Compound  Case  Method  Remark  Isotropic hyperfine interaction constant of the ¹⁷O nucleus [MHz]  Principal ¹⁷O hyperfine coupling constant of smallest magnitude [MHz]  ¹⁷O hyperfine tensor eigenvalue of second-largest magnitude [MHz]  Largest-magnitude ¹⁷O A-tensor principal component [MHz]
low-density non-crystalline InGaZnO4 (mass density 5.53 g/cm³)  O atom (neighbours Ga at 1.82 Å (which has 3 O), In at 2.18 Å (5 O), In at 2.18 Å (6 O); 3.13 Å from the defect) at an O vacancy (charge +1; the missing O was bonded to 3 In and 1 Ga; nearest metals In at 1.7 Å, Ga at 2.0 Å, In at 2.5 Å, In at 2.5 Å and Zn at 3.3 Å)  r²SCAN  not checked against measurements; a learned potential made the glass; this form is never the stable one in HSE06  -35.4  -24.0  -24.2  -57.9
amorphous InGaZnO_x (In/Ga/Zn molar ratio 1/3/6)  O atom (neighbours Ga at 1.94 Å (which has 3 O), Zn at 2.00 Å (4 O), Zn at 2.01 Å (4 O), In at 2.25 Å (6 O); 2.6 Å from the defect) at an O vacancy (charge +1; the missing O was bonded to 1 Ga and 3 Zn; nearest metals Ga at 1.7 Å, Zn at 2.1 Å, Zn at 2.4 Å, Zn at 2.7 Å and Zn at 3.3 Å)  r²SCAN  not checked against measurements; a learned potential made the glass; this form is never the stable one in HSE06  -118  -105  -105  -145
amorphous GaZnO_x (Ga/Zn = 1/1)  O atom (neighbours Ga at 1.83 Å (which has 4 O), Zn at 2.07 Å (4 O), Zn at 2.07 Å (4 O), Zn at 2.08 Å (3 O); 3.25 Å from the defect) at an O vacancy (charge +1; the missing O was bonded to 2 Ga and 1 Zn; nearest metals Ga at 1.5 Å, Ga at 2.0 Å, Zn at 2.1 Å, Ga at 3.3 Å and Ga at 3.4 Å)  r²SCAN  not checked against measurements; a learned potential made the glass; this form is never the stable one in HSE06  -34.4  -24.0  -24.1  -55.2
amorphous InGaZnO_x (In/Ga/Zn molar ratio 1/3/2)  O atom (neighbours Ga at 1.90 Å (which has 3 O), Ga at 2.14 Å (5 O), In at 2.20 Å (5 O), In at 2.21 Å (5 O); 2.29 Å from the defect) at an O vacancy (charge +1; the missing O was bonded to 1 In, 1 Ga and 2 Zn; nearest metals Ga at 1.6 Å, Zn at 1.9 Å, Zn at 2.3 Å, In at 2.7 Å and Ga at 3.5 Å)  r²SCAN  not checked against measurements; a learned potential made the glass; this form is never the stable one in HSE06  -46.5  -36.4  -36.7  -66.5